DFT results

According to CAM-B3LYP, CsFH (space group C2/m) has a calculated band gap Eg of 10.3 eV.
According to r2SCAN meta-GGA, Mg2Zn2S2SeTe (space group Pm) has a volumetric mass density of 3.854 g/cc, a ⟨dNN⟩ of 2.424 Å, a cell length a of 6.603 Å, a lattice parameter b of 4.126 Å, a c of 7.117 Å and a β (conventional cell) of 90.28 °.
According to r2SCAN+rVV10, S2Se4SiSn2 (space group P3m1) has a calculated band gap Eg of 0.4 eV.
According to HSE06 hybrid DFT, AgBiO8W2 (space group P-1) has a formation energy of -1.7 eV/atom.
According to DFT-LDA, ZnFe7N2 (space group I4/mmm) (remark: doubtful: it includes the strain energy of another functional's geometry) has a formation energy of -0.1 eV/atom.
At the r2SCAN meta-GGA level, Na3LiH4Se4 (space group P1) shows a mean atomic volume of 23 Å³ per atom.
At the DFT (PBEsol) level, CoPdNi2N (space group P4/mmm) shows a net spin moment of 0.6 Bohr magnetons per atom.
At the SCAN level, La2PdSi3 (space group C2) shows an electronic density of states near the Fermi level (within about 0.4 eV) of 0.433 states/eV per atom.
At the DFT (PBEsol) level, Ge2HgPdY (space group I-4m2) (on the lattice of YPdZnGe2) (remark: without LO-TO splitting) shows a highest optical phonon frequency at Γ of 337 cm^-1.
According to PET-OMat-S (machine-learned potential), Cu2LaPd (space group R3m) has a B0 of 78 GPa.
According to PET-OMat-S (machine-learned potential), CoPdRuW (space group Pmmm) has a mean atomic volume of 14 Å³ per atom.
According to r2SCAN meta-GGA, α-O2Te (space group P41212) (-1% biaxial strain in the (110) plane) has a relative change in the (110) interplanar spacing of 0.079 %.